{"compound": "SnO2(110) (rutile structure)/Na(110) interface", "method": "r²SCAN+rVV10", "remark": "this method failed its lab check", "ideal work of separation (W_sep) [J m-2]": 1.91, "adhesion energy Wad (capped at twice the metal's surface energy) [J m-2]": 0.53, "wetting angle θ [deg]": 0}
{"compound": "tetragonal InPS4(100)/cubic SrN2O6(111)", "method": "r²SCAN+rVV10", "separation work [J m-2]": 0.28, "shortest interfacial contact distance [angstrom]": 2.33, "interface dipole barrier [eV]": 0.22}
{"compound": "amorphous Ge0.7B0.3O1.13N0.48 on a 4H-SiC substrate", "method": "dielectric-dependent PBE0", "remark": "a learned potential made the glass", "calculated electronic band gap of the insulating layer [eV]": 5.318}
{"compound": "Ru(0001) on HfSiO4(100) (zircon structure)", "method": "r²SCAN+rVV10 with HSE06 band edges", "ΦBn [eV]": 2.98}
{"compound": "ZnO(000-1)/NbH2 interface", "method": "r2SCAN meta-GGA", "specific interfacial energy [J m-2]": -1.36}
{"compound": "PdS2/MoTeSe bilayer", "method": "HSE06 with r²SCAN's spin-orbit shift", "calculated Eg(MoTeSe) [eV]": 1.592, "calculated Eg(PdS2) [eV]": 2.214}
{"compound": "cubic ScSb(100)/monoclinic Ga2O3(100)", "method": "r²SCAN+rVV10", "remark": "this method failed a lab check: work of separation", "separation work [J m-2]": 0.66}
{"compound": "cubic CuI(110)/half-Heusler TmNiSb(110)", "method": "r²SCAN+rVV10", "separation work [J m-2]": 1.57, "shortest interfacial contact distance [angstrom]": 2.53, "interface dipole barrier [eV]": 0.66}
{"compound": "1L-h-BN supported on MoSi2(110)", "method": "r²SCAN+rVV10 with HSE06 band edges", "ΦBn [eV]": 2.586, "ΦBp [eV]": 3.035}
{"compound": "AlGaAs2(110)/Ti2Pd interface", "method": "r2SCAN meta-GGA", "specific interfacial energy [J m-2]": 0.52}
{"compound": "tetragonal Ag4SiO4(101)/orthorhombic GeS(100) heterostructure", "method": "r²SCAN+rVV10 with HSE06 band edges", "valence band offset (Ag4SiO4 relative to GeS) [eV]": -0.72, "conduction band offset (Ag4SiO4 relative to GeS) [eV]": -0.61}
{"compound": "Na(110) on Mo2C(110) (ζ-Fe2N structure)", "method": "r²SCAN+rVV10", "ideal work of separation (W_sep) [J m-2]": 1.43, "adhesion energy Wad (capped at twice the metal's surface energy) [J m-2]": 0.53, "wetting angle θ [deg]": 0, "vertical distance across the interface [angstrom]": 1.95}